First-principles data

[r²SCAN] ZrY2N3 (space group C2/m): smallest principal plasma frequency ħω_p = 5.11 eV, ratio of the second-largest to the largest principal plasma energy = 0.98, solar absorptivity of a planar surface = 42 %, daylight transmittance at a film thickness of 200 nm = 37 %, −ε_1/ε_2 at 555 nm = 0.00, reflectivity R(λ = 555 nm) = 3 %
[r2SCAN+rVV10] Mg2CuSe6 (space group P21/c): smallest principal plasma frequency ħω_p = 1.70 eV, ratio of the second-largest to the largest principal plasma energy = 0.85, solar absorptivity of a planar surface = 73 %, daylight transmittance at a film thickness of 200 nm = 2 %, −ε_1/ε_2 at 555 nm = 0.00, reflectivity R(λ = 555 nm) = 29 %
[r²SCAN] Nd3CaTe4 (space group Pm-3m): smallest principal plasma frequency ħω_p = 4.90 eV, ratio of the second-largest to the largest principal plasma energy = 1, solar absorptivity of a planar surface = 51 %, daylight transmittance at a film thickness of 200 nm = 12 %, −ε_1/ε_2 at 555 nm = 0.00, reflectivity R(λ = 555 nm) = 7 %
[r2SCAN+rVV10] SnIn22ZnO32 (space group P-42m), wavelength: 555, thickness: 200: smallest principal plasma frequency ħω_p = 2.37 eV, ratio of the second-largest to the largest principal plasma energy = 0.98, reflectivity R(λ = 555 nm) = 6 %, −ε_1/ε_2 at 555 nm = 0.00, L* colour parameter = 33, a* value = 16
[r²SCAN] Cu7S3Cl4 (space group P3m1): smallest principal plasma frequency ħω_p = 0.16 eV, ratio of the second-largest to the largest principal plasma energy = 1, solar absorptivity of a planar surface = 64 %, daylight transmittance at a film thickness of 200 nm = 19 %, −ε_1/ε_2 at 555 nm = 0.00, reflectivity R(λ = 555 nm) = 4 %
[r²SCAN] W5Nb4La4O27 (space group P-3c1), wavelength: 633, thickness: 10: smallest principal plasma frequency ħω_p = 3.65 eV, ratio of the second-largest to the largest principal plasma energy = 1, width of the transparency window above the lowest plasmon = 0.00 eV, reflectivity R(λ = 633 nm) = 43 %, −ε_1/ε_2 at 633 nm = 0.86, L* colour parameter = 50
[r²SCAN] hexagonal Pd2Si, wavelength: 633, thickness: 10: smallest principal plasma frequency ħω_p = 4.22 eV, ratio of the second-largest to the largest principal plasma energy = 0.84, reflectivity R(λ = 633 nm) = 51 %, −ε_1/ε_2 at 633 nm = 0.00, L* colour parameter = 77, a* value = 0.00
[r2SCAN+rVV10] Sc6Ca2S9 (space group P-31m): smallest principal plasma frequency ħω_p = 1.31 eV, ratio of the second-largest to the largest principal plasma energy = 1, solar absorptivity of a planar surface = 58 %, daylight transmittance at a film thickness of 10 nm = 87 %, −ε_1/ε_2 at 633 nm = 0.36, reflectivity R(λ = 633 nm) = 25 %
[r²SCAN] W5B4C3 (space group P-6m2), wavelength: 633, thickness: 10: smallest principal plasma frequency ħω_p = 1.89 eV, ratio of the second-largest to the largest principal plasma energy = 1, reflectivity R(λ = 633 nm) = 46 %, −ε_1/ε_2 at 633 nm = 0.00, L* colour parameter = 73, a* value = 3
[r²SCAN] K3Ge (space group P1), wavelength: 555, thickness: 200: smallest principal plasma frequency ħω_p = 1.41 eV, ratio of the second-largest to the largest principal plasma energy = 0.69, width of the transparency window above the lowest plasmon = 0.00 eV, reflectivity R(λ = 555 nm) = 19 %, −ε_1/ε_2 at 555 nm = 0.00, L* colour parameter = 50
[r²SCAN] Si12C13P (space group I-4): smallest principal plasma frequency ħω_p = 3.29 eV, ratio of the second-largest to the largest principal plasma energy = 0.96, solar absorptivity of a planar surface = 70 %, daylight transmittance at a film thickness of 10 nm = 92 %, −ε_1/ε_2 at 633 nm = 0.00, reflectivity R(λ = 633 nm) = 11 %
[r²SCAN] RaN4 (space group Pnma): smallest principal plasma frequency ħω_p = 1.59 eV, ratio of the second-largest to the largest principal plasma energy = 0.64, solar absorptivity of a planar surface = 44 %, daylight transmittance at a film thickness of 10 nm = 82 %, −ε_1/ε_2 at 532 nm = 1.41, reflectivity R(λ = 532 nm) = 52 %
[r²SCAN] Hf3MgCN3 (space group Pm-3m): smallest principal plasma frequency ħω_p = 4.88 eV, ratio of the second-largest to the largest principal plasma energy = 1, solar absorptivity of a planar surface = 56 %, daylight transmittance at a film thickness of 200 nm = 4 %, −ε_1/ε_2 at 555 nm = 0.00, reflectivity R(λ = 555 nm) = 14 %
[r²SCAN] Tm3As2S3 (space group I4/mmm), wavelength: 1064, thickness: 10: smallest principal plasma frequency ħω_p = 0.53 eV, ratio of the second-largest to the largest principal plasma energy = 1, reflectivity R(λ = 1064 nm) = 72 %, −ε_1/ε_2 at 1064 nm = 3.38, L* colour parameter = 62, a* value = 11
[r²SCAN] Hg2TeF5 (space group Cm), wavelength: 633, thickness: 10: smallest principal plasma frequency ħω_p = 0.01 eV, ratio of the second-largest to the largest principal plasma energy = 0.29, width of the transparency window above the lowest plasmon = 3.24 eV, reflectivity R(λ = 633 nm) = 30 %, −ε_1/ε_2 at 633 nm = 0.00, L* colour parameter = 57
[r²SCAN] Ti4Ge2N7 (space group R-3m): smallest principal plasma frequency ħω_p = 0.20 eV, ratio of the second-largest to the largest principal plasma energy = 1, solar absorptivity of a planar surface = 48 %, daylight transmittance at a film thickness of 200 nm = 7 %, −ε_1/ε_2 at 555 nm = 0.00, reflectivity R(λ = 555 nm) = 10 %
[r2SCAN+rVV10] In3Se4 (space group R-3m), wavelength: 633, thickness: 10: smallest principal plasma frequency ħω_p = 1.20 eV, ratio of the second-largest to the largest principal plasma energy = 1, reflectivity R(λ = 633 nm) = 25 %, −ε_1/ε_2 at 633 nm = 0.00, L* colour parameter = 60, a* value = -3
[r²SCAN] Rb3O (space group P63/mcm): smallest principal plasma frequency ħω_p = 1.72 eV, ratio of the second-largest to the largest principal plasma energy = 0.72, solar absorptivity of a planar surface = 75 %, daylight transmittance at a film thickness of 10 nm = 87 %, −ε_1/ε_2 at 633 nm = 0.00, reflectivity R(λ = 633 nm) = 17 %
[GGA-PBEsol] WTi2MgN4 (space group P63/mmc), wavelength: 633, thickness: 10: smallest principal plasma frequency ħω_p = 3.33 eV, ratio of the second-largest to the largest principal plasma energy = 1, reflectivity R(λ = 633 nm) = 37 %, −ε_1/ε_2 at 633 nm = 0.00, L* colour parameter = 61, a* value = 8
[r²SCAN] NbTaS4 (space group P-6m2): smallest principal plasma frequency ħω_p = 0.41 eV, ratio of the second-largest to the largest principal plasma energy = 1, solar absorptivity of a planar surface = 69 %, daylight transmittance at a film thickness of 10 nm = 71 %, −ε_1/ε_2 at 633 nm = 0.00, reflectivity R(λ = 633 nm) = 24 %
[r²SCAN] Cu2Nd14P6S7 (space group R-3m): smallest principal plasma frequency ħω_p = 2.67 eV, ratio of the second-largest to the largest principal plasma energy = 1, solar absorptivity of a planar surface = 51 %, daylight transmittance at a film thickness of 10 nm = 75 %, −ε_1/ε_2 at 633 nm = 0.00, reflectivity R(λ = 633 nm) = 8 %
[r²SCAN] CuSrO3 (space group Pm-3m): smallest principal plasma frequency ħω_p = 4.86 eV, ratio of the second-largest to the largest principal plasma energy = 1, solar absorptivity of a planar surface = 32 %, daylight transmittance at a film thickness of 200 nm = 0.00 %, −ε_1/ε_2 at 555 nm = 1.03, reflectivity R(λ = 555 nm) = 63 %
[r²SCAN] LaCa4O5 (space group I4/m): smallest principal plasma frequency ħω_p = 3.32 eV, ratio of the second-largest to the largest principal plasma energy = 0.90, solar absorptivity of a planar surface = 54 %, daylight transmittance at a film thickness of 10 nm = 95 %, −ε_1/ε_2 at 633 nm = 0.00, reflectivity R(λ = 633 nm) = 3 %
[r²SCAN] CaSc3O2N2 (space group Cmmm): smallest principal plasma frequency ħω_p = 4.36 eV, ratio of the second-largest to the largest principal plasma energy = 1, solar absorptivity of a planar surface = 49 %, daylight transmittance at a film thickness of 10 nm = 96 %, −ε_1/ε_2 at 633 nm = 0.00, reflectivity R(λ = 633 nm) = 10 %
[GGA-PBEsol] Be12SiB6 (space group Cm), wavelength: 633, thickness: 10: smallest principal plasma frequency ħω_p = 4.66 eV, ratio of the second-largest to the largest principal plasma energy = 0.98, width of the transparency window above the lowest plasmon = 0.00 eV, reflectivity R(λ = 633 nm) = 41 %, −ε_1/ε_2 at 633 nm = 0.66, L* colour parameter = 45
[r²SCAN] Hg2PoF5 (space group P41212): smallest principal plasma frequency ħω_p = 0.03 eV, ratio of the second-largest to the largest principal plasma energy = 1, solar absorptivity of a planar surface = 54 %, daylight transmittance at a film thickness of 10 nm = 98 %, −ε_1/ε_2 at 633 nm = 0.00, reflectivity R(λ = 633 nm) = 55 %
[r2SCAN+rVV10] ZnCu3Te4 (space group I-42m): smallest principal plasma frequency ħω_p = 3.98 eV, ratio of the second-largest to the largest principal plasma energy = 0.88, solar absorptivity of a planar surface = 38 %, daylight transmittance at a film thickness of 10 nm = 89 %, −ε_1/ε_2 at 633 nm = 2.68, reflectivity R(λ = 633 nm) = 74 %
[r²SCAN] Ba3RbO2 (space group P21/m): smallest principal plasma frequency ħω_p = 1.26 eV, ratio of the second-largest to the largest principal plasma energy = 0.90, solar absorptivity of a planar surface = 48 %, daylight transmittance at a film thickness of 10 nm = 95 %, −ε_1/ε_2 at 633 nm = 1.36, reflectivity R(λ = 633 nm) = 51 %
[r²SCAN] BiIn2GaO5 (space group P-6m2): smallest principal plasma frequency ħω_p = 1.01 eV, ratio of the second-largest to the largest principal plasma energy = 1, solar absorptivity of a planar surface = 50 %, daylight transmittance at a film thickness of 10 nm = 76 %, −ε_1/ε_2 at 633 nm = 0.00, reflectivity R(λ = 633 nm) = 47 %
[r²SCAN] MgCuS2 (space group R3m): smallest principal plasma frequency ħω_p = 2.26 eV, ratio of the second-largest to the largest principal plasma energy = 1, solar absorptivity of a planar surface = 57 %, daylight transmittance at a film thickness of 10 nm = 94 %, −ε_1/ε_2 at 633 nm = 0.00, reflectivity R(λ = 633 nm) = 23 %
[r²SCAN] WNbO4F2 (space group P4/mmm): smallest principal plasma frequency ħω_p = 0.82 eV, ratio of the second-largest to the largest principal plasma energy = 1, solar absorptivity of a planar surface = 53 %, daylight transmittance at a film thickness of 10 nm = 98 %, −ε_1/ε_2 at 633 nm = 0.00, reflectivity R(λ = 633 nm) = 2 %
[r²SCAN] Sr2Te5Br2 (space group Cmcm): smallest principal plasma frequency ħω_p = 0.02 eV, ratio of the second-largest to the largest principal plasma energy = 0.98, solar absorptivity of a planar surface = 33 %, daylight transmittance at a film thickness of 10 nm = 79 %, −ε_1/ε_2 at 633 nm = 5.82, reflectivity R(λ = 633 nm) = 69 %